Calculated properties

r²SCAN molecular dynamics gives one impact of a neutral 35 eV Ar atom on MgO(100) surface without adsorbates (incident along the normal, aimed at a point 0.1 Å from the highest Mg atom, on a line that passes 0.10 Å from Mg at the top and 0.09 Å from O 2.1 Å below the top, slab at 0 K, depths below the host's highest atom, negative above it) (remark: the total energy wasn't well conserved; one trajectory, not a mean) a gain in potential energy (at 1 fs) of -0.03 eV, a gain in potential energy (at 6 fs) of -0.05 eV, a gain in potential energy (at 11 fs) of 0.00 eV, a gain in potential energy (at 16 fs) of 0.91 eV, a gain in potential energy (at 21.3 fs) of 10.07 eV and a gain in potential energy (at 23.7 fs) of 15.62 eV.
r²SCAN+rVV10 predicts that the reaction SiH2CH3* + H* → SiH2* + CH4(g) (elimination from an adsorbed fragment; the group's CH3 leaves with the other site's H) at two neighbouring rebonded atoms at a step's foot (Si-SiH2CH3 and Si-H) on otherwise H-saturated Si(001)(2×1) containing rebonded SB steps (surface supercell of 4.73 nm²) (remark: not checked against measurements; other bonds change too; the path's product lies well above the lowest) has a reaction energy (to the separated products) of 1.23 eV, a reaction energy (to the adsorbed products, before desorption) of 1.09 eV and a desorption energy of the gaseous product of 0.14 eV.
r²SCAN gives an ordered alloy with W on 1 of 8 Ti sites in TiN [Fm-3m] (neutral Ti7WN8 cell of symmetry Fm-3m, in tension along [100], other stresses relaxed) a true tensile stress (at 13.6% tensile strain) of 34.0 GPa, a true tensile stress (at 15% tensile strain) of 33.8 GPa and a true tensile stress (at 17.5% tensile strain) of 32.8 GPa.
rev-vdW-DF2 gives an ordered monolayer of the thiol C6H5F9S (R-SH → RS* + H*, R = 1H,1H,2H,2H-perfluorohexyl, H* on a surface anion) on clean (10-10) facet of GaN (3.04 molecules per square nanometre, with 1 in the computational cell) (remark: this kind of calculation missed its lab check; such tilts were far too large) a tilt of the tails from the surface normal of 45 degrees.
r²SCAN gives Re_Al in w-AlN (spin-polarized, total moment 5 μB at charge state -1 and 4 μB at charge state -2, not the lowest-energy structure but a metastable one at charge state -2) (remark: this method missed its lab check) a transition level above valence band (-1/-2) of 4.50 eV and a transition level below conduction band (-1/-2) of 0.41 eV.
HSE gives a S_C-N_i pair in 4H-SiC [P63mc, hexagonal] (hexagonal C site, spin moment 1 μB in charge state 0 and 0 μB in charge state -1, metastable in charge state -1) (remark: one charge is never the lowest (negative U); one charge would lose its carrier to a band) a transition level above valence band (0/-1) of 3.14 eV and a transition level below conduction band (0/-1) of 0.00 eV.
rev-vdW-DF2 predicts that the band of the symmetric W-O stretch of O bonded to C and two W (one mode per cell) at the reacting site after the step Ru(dmbd)(CO)3 → Ru(dmbd)(CO)2* + CO* (dmbd = 2,3-dimethylbutadiene) on bare W(110) (1.1 nm² cell) (remark: not checked against measurements; the product may have lower forms) has an infrared intensity (per cell, field normal to the surface) of 1.5 km/mol.
r²SCAN gives Ca_Si in ZrSi2 [Cmcm, orthorhombic] (lowest-energy inequivalent site, rich limits bounded by the elemental phases or spontaneous vacancy formation, competing compounds not considered) (remark: not checked against measurements) a solution energy (Zr-rich, Ca from bulk Ca) of 1.28 eV and a solution energy (Si-rich, Ca from bulk Ca) of 2.07 eV.
CCSD(T)//ωB97X-D3(BJ) gives the gas-phase oxidative addition Ru(CH3)Cp(CO) + H2O → RuH(CH3)Cp(OH)(CO) (remark: the same calculation in ωB97M-V missed its lab check on transition metals' reaction enthalpies; the path may end in a higher isomer of the product) a reaction enthalpy at 298 K of 4.3 kJ/mol.
DLPNO-CCSD(T)/CBS//B3LYP-D4 plus ωB97M-V/SMD solvation predicts that the wet-etch step in which aqueous F⁻ breaks the Ge-O bond of Ge(OH)3-OSiH3 (cluster model for SiGe oxide) (1 additional explicit water molecule(s), etchant 1 mol/L, associative pathway) (remark: this method missed its lab check; the change with temperature is unreliable; with so few waters the barrier may be far off) has a log10 of the Eyring rate per bond in s⁻¹ (80 °C, 1 mol/L of etchant) of 4.9.
ωB97M-V//r²SCAN+rVV10 with a CCSD(T) cluster correction gives the reaction Ge-H* + GaMe3 → Ge-GaMe2* + CH4 (ligand exchange on a hydrogen-ended surface) on Ge(100)-2×1 with both atoms of every dimer capped by a single H (surface supercell of 1.28 nm²) (remark: not checked against measurements) an adsorption energy before reaction (negative if bound) of -0.58 eV, a reaction energy (from the separated reactants to the separated products) of -1.13 eV, a reaction energy (from the separated reactants to the adsorbed products, before desorption) of -1.30 eV and a desorption energy of the gaseous product of 0.16 eV.
LAK on r²SCAN geometries predicts that Ge (Fd-3m) doped with 1.56 at.% substitutional Mg (6.8×10²⁰ cm⁻³) (periodic dopants in charge state q = 0, undoped lattice parameters from r2SCAN, w/o SOC, CB edge taken as Ec(L)) (remark: not checked against measurements) has a shift on doping of the lowest level into which the conduction band edge splits of 0.045 eV, a spectral weight of the lowest level into which the conduction band edge splits of 81 %, a shift on doping of the second-lowest level into which the conduction band edge splits of 0.311 eV and a spectral weight of the second-lowest level into which the conduction band edge splits of 10 %.